Computed values

Q: What does r2SCAN give for stillwellite-type barium borophosphate?
A: The photon energy at which the absorption coefficient reaches 10 μm⁻¹ is 7.714 eV, the reflectance (589 nm) is 6.550 %, the 589 nm refractive index is 1.688, the k at 589 nm is 0.000, the 193 nm refractive index is 1.887 and the k at 193 nm is 0.000.

Q: What does M06-SX give for AgGaSe2 in P42/m?
A: The photon energy at which the absorption coefficient reaches 10 μm⁻¹ is 4.331 eV, the reflectance (589 nm) is 14.13 %, the 589 nm refractive index is 2.204, the k at 589 nm is 0.000, the 193 nm refractive index is 2.412 and the k at 193 nm is 1.386.
Measurements on AgGaSe2 (chalcopyrite, I-42d) find a refractive index of 2.6 (mid-infrared).

Q: What does r2SCAN give for Ca2Si3O8 in C2/m?
A: The photon energy at which the absorption coefficient reaches 10 μm⁻¹ is 6.812 eV, the reflectance (589 nm) is 7.697 %, the 589 nm refractive index is 1.768, the k at 589 nm is 0.000, the 193 nm refractive index is 2.051 and the k at 193 nm is 0.095.

Task: estimate the PBEsol result for SnAl<sub>2</sub>PbO<sub>6</sub> in Amm2, #38.
Answer: photon energy at which the absorption coefficient reaches 10 μm⁻¹ 2.324 eV, reflectance (589 nm) 20.12 %, 589 nm refractive index 2.591, k at 589 nm 0.284, 193 nm refractive index 2.055 and k at 193 nm 1.200